Q: What does r2SCAN give for Mg_Zn^{0} in ordered Mg0.5Zn0.5S (I-42d, No. 122) (32-site supercell, all Δμ = 0 relative to the elemental phases)?
A: The defect formation energy is -1.31 eV.

Q: What does PBEsol give for V_Sb^{0} (5-fold site) in strontium iridium indium antimonide Sr2Ir4InSb3 (P-4m2, No. 115) (40-site supercell, all Δμ = 0 relative to the elemental phases)?
A: The defect formation energy is 3.54 eV.

Task: estimate the r2SCAN+rVV10 result for V_Sb^{0} (next to 1 Au, 1 Co and 2 Sb) in cobalt gold antimonide Co3AuSb12 (R-3, No. 148) (32-site supercell, all Δμ = 0 relative to the elemental phases) (remark: doubtful: it includes the strain energy of another functional's geometry).
Answer: defect formation energy 1.78 eV

Task: estimate the HSE06 result for V_Ta^{0} in tantalum niobium carbide TaNbC (P3m1, No. 156) (27-site supercell, all Δμ = 0 relative to the elemental phases) (remark: doubtful: it includes the strain energy of another functional's geometry).
Answer: defect formation energy 5.68 eV